* AlInCu2Rh2Zr2 (P-4m2, tetragonal): r²SCAN real permittivity ε′ at 633 nm 7.8, ε_2 at 633 nm 11
* Au5MnMg4 (P4/mmm, tetragonal): r²SCAN density of states at the Fermi level with spin-orbit coupling 0.29 per eV per atom
* Sb2AsSe2 (C2/m): r2SCAN+rVV10 shear modulus 19.5 GPa, Young's modulus E 48.7 GPa, Poisson's ratio (μ) 0.25, mass per unit volume 5.95 g/cm3, K 30.0 GPa, A_U 2.5
* Cs5I4Cl (Immm, orthorhombic): r2SCAN+rVV10 principal EFG component V_zz at the Cl site -0.92 ×10²¹ V/m², asymmetry parameter of the electric field gradient at Cl 0.95, Cl quadrupolar coupling magnitude 1.81 MHz, frequency of the uppermost Cl NQR line 1.03 MHz